Computed values

formula & space group & theory & result \\
\hline
Al$_2$Pt$_9$Rh & P4/mmm & r2SCAN & Rh spin moment magnitude (with SOC) 0.80 μB; total m$_s$ (with SOC) 1.79 μB per formula unit \\
Sr8GeBi5 & I-4 & r²SCAN+rVV10 & Ge spin moment magnitude (with SOC) 0.61 μB \\
Au$_2$Mn & Cmcm & r2SCAN & Mn spin moment magnitude (with SOC) 4.24 μB \\
Bi2MnTiO6 & R3 & r²SCAN+U & Mn spin moment magnitude (with SOC) 4.13 μB \\
MnPbCl$_6$ & C2/c & r²SCAN+U+rVV10 & Mn spin moment magnitude (with SOC) 3.14 μB; total m$_s$ (with SOC) 3.00 μB per formula unit \\
Al$_3$IrNiCoZr$_3$ & P-6 & r2SCAN & Co spin moment magnitude (with SOC) 0.95 μB; total m$_s$ (with SOC) 0.63 μB per formula unit \\
PuMnCsF$_6$ & P312 & r²SCAN+U & Mn spin moment magnitude (with SOC) 4.26 μB; Pu spin moment magnitude (with SOC) 4.22 μB; total m$_s$ (with SOC) 0.14 μB per formula unit \\
TaSc$_3$Li$_4$S$_8$ & R-3m & r2SCAN & Ta spin moment magnitude (with SOC) 0.65 μB \\